First-principles data

C6H16ClN (space group P31c, no. 159), under 1.5 GPa pressure by r2SCAN+D3(BJ) → lowest optical phonon at the zone centre (negative if imaginary) 42.76 cm⁻¹
In2B4AsPSb4 (space group Cm) by PET-OMAD-S (machine-learned potential) → lowest optical phonon at the zone centre (negative if imaginary) 22.51 cm⁻¹
NaNbO3 (space group Pm-3m), at 2 GPa by GGA-PBEsol → lowest optical phonon at the zone centre (negative if imaginary) -163.7 cm⁻¹
ordered Hg0.6Zn0.4S (space group Cm, no. 8) by Stillinger-Weber (force field) → lowest optical phonon at the zone centre (negative if imaginary) 56.45 cm⁻¹
Al4 Co3 Pt1 (space group Im-3m, no. 229) by GGA-PBEsol → lowest optical phonon at the zone centre (negative if imaginary) 121.8 cm⁻¹
ZrPdCuIn (space group F-43m) by GGA-PBEsol → lowest optical phonon at the zone centre (negative if imaginary) 111.1 cm⁻¹
Co1 Ir1 Mo2 (space group P4/mmm, no. 123) by GGA-PBEsol → lowest optical phonon at the zone centre (negative if imaginary) 144.3 cm⁻¹
Ga2 Lu1 O6 Sc1 (space group P-3, no. 147) by MACE-MPA-0 (machine-learned potential) → lowest optical phonon at the zone centre (negative if imaginary) -61.67 cm⁻¹
Fe2 Hf1 O6 Sr1 (space group P-6m2, no. 187) by PET-OMat-S (machine-learned potential) → lowest optical phonon at the zone centre (negative if imaginary) -266.2 cm⁻¹
Co7 Mn1 (space group Fm-3m, no. 225) by SevenNet-l3i5 (machine-learned potential) → lowest optical phonon at the zone centre (negative if imaginary) 110.9 cm⁻¹
Ti5NbFe6 (space group Immm) by SevenNet-l3i5 (machine-learned potential) → lowest optical phonon at the zone centre (negative if imaginary) 116.9 cm⁻¹
Bi1 H2 Lu1 O2 S2 (space group Pm, no. 6) by MACE-MPA-0 (machine-learned potential) → lowest optical phonon at the zone centre (negative if imaginary) 53.55 cm⁻¹
C1 Cs1 O5 Pu1 (space group P63/mmc, no. 194) by r²SCAN (remark: doubtful) → lowest optical phonon at the zone centre (negative if imaginary) 39.90 cm⁻¹
ordered BaZn0.5Mg0.5 (space group Imm2, no. 44) by PET-OMat-S (machine-learned potential) → lowest optical phonon at the zone centre (negative if imaginary) 40.32 cm⁻¹
Co2 Si2 V1 (space group I4/mmm, no. 139) by PET-OMat-S (machine-learned potential) → lowest optical phonon at the zone centre (negative if imaginary) 116.0 cm⁻¹
Pt1 Sn1 Te4 (space group Imma, no. 74) by PET-OMat-S (machine-learned potential) → lowest optical phonon at the zone centre (negative if imaginary) 42.53 cm⁻¹
NbRu2Al (space group P4/mmm) by AM05 → lowest optical phonon at the zone centre (negative if imaginary) 160.4 cm⁻¹
IrPtNiGa (space group P4/nmm) by HSE (remark: doubtful: the result may have an error that comes from the set-up or the analysis) → lowest optical phonon at the zone centre (negative if imaginary) -296.9 cm⁻¹
H1 La1 S1 (space group P-6m2, no. 187) by GGA-PBEsol → lowest optical phonon at the zone centre (negative if imaginary) 207.1 cm⁻¹
NaCaTlGe (space group F-43m) by GGA-PBEsol → lowest optical phonon at the zone centre (negative if imaginary) 46.58 cm⁻¹
RbRhS2 (space group R3m) by GGA-PBEsol → lowest optical phonon at the zone centre (negative if imaginary) 83.13 cm⁻¹
Mo2Co (space group I4/mcm) by SevenNet-0 (machine-learned potential) → lowest optical phonon at the zone centre (negative if imaginary) 89.01 cm⁻¹
In2O2Te (space group I4/mmm) by SevenNet-0 (machine-learned potential) → lowest optical phonon at the zone centre (negative if imaginary) -85.70 cm⁻¹
B4 Fe1 Pd3 (space group Pmm2, no. 25) by MACE-MPA-0 (machine-learned potential) → lowest optical phonon at the zone centre (negative if imaginary) 67.59 cm⁻¹
Fe1 Ni1 Pd1 V1 (space group P2/m, no. 10) by SevenNet-0 (machine-learned potential) → lowest optical phonon at the zone centre (negative if imaginary) 35.44 cm⁻¹
Au2 Pd1 Sn4 (space group R-3m, no. 166) by GGA-PBEsol → lowest optical phonon at the zone centre (negative if imaginary) 26.91 cm⁻¹
Fe3 Pd1 (space group Immm, no. 71) by PET-OMat-S (machine-learned potential) → lowest optical phonon at the zone centre (negative if imaginary) 93.05 cm⁻¹
C1 N1 Si2 Zr4 (space group P-3m1, no. 164) by GGA-PBEsol → lowest optical phonon at the zone centre (negative if imaginary) 86.90 cm⁻¹
Ag2 Si2 Zn1 (space group C2/m, no. 12) by HSE → lowest optical phonon at the zone centre (negative if imaginary) 47.80 cm⁻¹
Sr2CoO2ClI (space group I4mm) by PET-OMat-S (machine-learned potential) → lowest optical phonon at the zone centre (negative if imaginary) 57.02 cm⁻¹
Ag1 Au2 Fe4 (space group Cmmm, no. 65) by PET-OMat-S (machine-learned potential) → lowest optical phonon at the zone centre (negative if imaginary) 21.34 cm⁻¹
ordered Hf0.5Zr0.5 (space group P-6m2, no. 187) by r²SCAN → lowest optical phonon at the zone centre (negative if imaginary) 93.15 cm⁻¹